First-principles data

DFT-HSE06 predicts that TaVO5 (space group Pnma) has a calculated widest band gap in the vicinity of the Fermi level of 3.452 eV and a calculated HOMO-LUMO energy gap ΔEHL of 3.452 eV.
DFT-PBE predicts that monoclinic GeSi2N4 (space group #11) has a calculated widest band gap in the vicinity of the Fermi level of 3.829 eV and a calculated HOMO-LUMO energy gap ΔEHL of 3.829 eV.
SCAN gives the point defect Cd_Sb (5-fold site) in a sheet of Sb2S3 (antimony sulfide) (Cd doping level: 25%) a calculated widest band gap in the vicinity of the Fermi level of 0.911 eV and a calculated HOMO-LUMO energy gap ΔEHL of 0.000 eV.
revTPSS gives rock-salt NaF (space group Fm-3m) a calculated widest band gap in the vicinity of the Fermi level of 6.540 eV and a calculated HOMO-LUMO energy gap ΔEHL of 6.540 eV. As measured, NaF (Fm-3m) has a band gap of 11.6 eV (NaCl structure).
HSE06@PBE predicts that LiF (space group Fm-3m) has a calculated widest band gap in the vicinity of the Fermi level of 11.05 eV and a calculated HOMO-LUMO energy gap ΔEHL of 11.05 eV. In the lab, it shows a band gap of 13.6 eV (direct).
HSE06@PBE predicts that tetragonal Cd3SeTe2 (space group #119) has a calculated widest band gap in the vicinity of the Fermi level of 1.398 eV and a calculated HOMO-LUMO energy gap ΔEHL of 1.398 eV.
DFT-PBE gives the neutral point defect V_O (site 1 of 4) in rhombohedral Sr2Zr7O16 (space group #148) (25-site supercell) a calculated widest band gap in the vicinity of the Fermi level of 3.165 eV and a calculated HOMO-LUMO energy gap ΔEHL of 0.607 eV.
rSCAN predicts that orthorhombic ordered Hf0.25Zr0.75O2 (space group #38) has a calculated widest band gap in the vicinity of the Fermi level of 4.669 eV and a calculated HOMO-LUMO energy gap ΔEHL of 4.669 eV.